Computed values

OH-terminated amorphous TiO2 (4.1 OH nm⁻²), reaction C4H12NSi* + H2 → C4H13NSi + H* at a full inhibitor layer of bis(dimethylamino)dimethylsilane (bound by SiMe2(NMe2)2 + H* → SiC4H12N* + C2H7N; 2.0 per nm²), 1.46 nm² cell, gas at 10 Pa | transition-state theory on HSE06-D3(BJ)//r²SCAN+rVV10 (remark: r2SCAN+rVV10 missed its lab check on layers' densities and losses; one patch of a glass that a learned potential made; the loss may only thin the layer; the saddle covers only part of the step; with estimated vibrations) | log10 of the net rate per site in s⁻¹, ignoring competing reactions (150 °C) -22.1 | log10 of the net rate per site in s⁻¹, ignoring competing reactions (250 °C) -17.5 | log10 of the net rate per site in s⁻¹, ignoring competing reactions (350 °C) -14.4 | log10 of the net rate per site in s⁻¹, ignoring competing reactions (450 °C) -12.1
amorphous Si3N4 film surface with NH2 and NH site densities of 4.3 and 4.3 nm⁻², respectively, reaction N-H* + HfCp(OMe)3 → N-Hf(C5H5)(OMe)2* + MeOH (HfCp(OMe)3 = (cyclopentadienyl)trimethoxohafnium) at a full inhibitor layer of acetic acid (bound by AcOH + NH2* → C2H3O2* + NH3; 4.3 per nm²), less one molecule per cell,, 1.16 nm² cell, gas at 10 Pa | transition-state theory on optB88-vdW//r²SCAN+rVV10 (remark: not checked against measurements; its edge-sharing tetrahedra may be unusually reactive; one patch of a glass that a learned potential made; the slab has a lower form; with estimated vibrations) | log10 of the net rate per site in s⁻¹, ignoring competing reactions (150 °C) -4.5 | log10 of the net rate per site in s⁻¹, ignoring competing reactions (250 °C) -4.9 | log10 of the net rate per site in s⁻¹, ignoring competing reactions (350 °C) -5.1
Co(0001) (clean surface), reaction Ru(tmm)(CO)3 → C7H5O3Ru* + H* (by C-H scission; Ru(tmm)(CO)3 = tricarbonyl(trimethylenemethane)ruthenium) at a full inhibitor layer of acetic acid (bound by AcOH → C2H3O2* + ½ H2; 6.8 per nm²), less one molecule per cell,, 1.47 nm² cell, gas at 10 Pa | transition-state theory on r²SCAN+rVV10 (remark: not checked against measurements; an unconfirmed saddle; assumes that the H is carried off; the inhibitors move aside, over an unknown barrier; the top may be a constrained point on the way into the layer; with estimated vibrations) | log10 of the net rate per site in s⁻¹, ignoring competing reactions (150 °C) -9.4 | log10 of the net rate per site in s⁻¹, ignoring competing reactions (250 °C) -7.9 | log10 of the net rate per site in s⁻¹, ignoring competing reactions (350 °C) -6.8
OH-terminated amorphous SiO2 (4.1 OH nm⁻²), reaction O-H* + Hf(NO3)4 → O-Hf(NO3)3* + HNO3 at a full inhibitor layer of (dimethylamino)trimethylsilane (bound by SiMe3(NMe2) + H* → SiC3H9* + C2H7N; 2.8 per nm²), 1.45 nm² cell, gas at 10 Pa | transition-state theory on r²SCAN+rVV10 (remark: not checked against measurements; one patch of a glass that a learned potential made; the slab has a lower form; with estimated vibrations) | log10 of the net rate per site in s⁻¹, ignoring competing reactions (150 °C) -20.2 | log10 of the net rate per site in s⁻¹, ignoring competing reactions (250 °C) -16.8 | log10 of the net rate per site in s⁻¹, ignoring competing reactions (350 °C) -14.5
HfO2 (amorphous, bare surface), reaction MoCl5 → MoCl4* + Cl* at a full inhibitor layer of aniline (bound by aniline → C6H6N* + H*; 1.7 per nm²), less one molecule per cell,, 1.19 nm² cell, gas at 10 Pa | transition-state theory on optB88-vdW//r²SCAN+rVV10 (remark: not checked against measurements; its electronic state is in doubt; one patch of a glass that a learned potential made; the product can fall back, so it assumes a further step that takes 1 s; the reference layer relaxed to a lower form; with estimated vibrations) | log10 of the net rate per site in s⁻¹, ignoring competing reactions (250 °C) -0.4 | log10 of the net rate per site in s⁻¹, ignoring competing reactions (400 °C) -0.3 | log10 of the net rate per site in s⁻¹, ignoring competing reactions (550 °C) -0.2
Mo(110) (clean surface), reaction Ru(EtCp)(NC4H4) → C11H12NRu* + H* (by C-H scission; Ru(EtCp)(NC4H4) = (ethylcyclopentadienyl)(pyrrolyl)ruthenium), 1.12 nm² cell, gas at 10 Pa | transition-state theory on r²SCAN+rVV10 (remark: this method missed its lab check on sticking probabilities; the adsorbed molecule has a nearly broken bond; with estimated vibrations) | log10 of the net rate per site in s⁻¹, ignoring competing reactions (150 °C) 4.2 | log10 of the net rate per site in s⁻¹, ignoring competing reactions (250 °C) 4.2 | log10 of the net rate per site in s⁻¹, ignoring competing reactions (350 °C) 4.1 | log10 of the net rate per site in s⁻¹, ignoring competing reactions (450 °C) 4.1
bare Ru(0001), reaction Hf(OtBu)4 → C16H35HfO4* + H* (by C-H scission; Hf(OtBu)4 = tetrakis(tert-butoxo)hafnium) at a full inhibitor layer of trimethoxy(propyl)silane (bound by Si(nPr)(OMe)3 → SiC6H15O3* + ½ H2; 1.9 per nm²), 1.57 nm² cell, gas at 10 Pa | transition-state theory on r²SCAN+rVV10 (remark: not checked against measurements; an unconfirmed saddle; assumes that the H is carried off; the inhibitors move aside, over an unknown barrier; with estimated vibrations) | log10 of the net rate per site in s⁻¹, ignoring competing reactions (150 °C) -8.7 | log10 of the net rate per site in s⁻¹, ignoring competing reactions (250 °C) -8.2 | log10 of the net rate per site in s⁻¹, ignoring competing reactions (350 °C) -7.7
H-terminated Si0.5Ge0.5(100)-(2×1) (one H per dimer atom), reaction Si-H* + Si2H6 → Si-SiH2(SiH3)* + H2, 1.22 nm² cell, gas at 10 Pa | transition-state theory on r²SCAN+rVV10 (remark: this method missed its lab check on sticking probabilities; one random arrangement of the alloy; other bonds change too; with estimated vibrations) | log10 of the net rate per site in s⁻¹, ignoring competing reactions (150 °C) -22.0 | log10 of the net rate per site in s⁻¹, ignoring competing reactions (250 °C) -17.6 | log10 of the net rate per site in s⁻¹, ignoring competing reactions (350 °C) -14.6 | log10 of the net rate per site in s⁻¹, ignoring competing reactions (450 °C) -12.4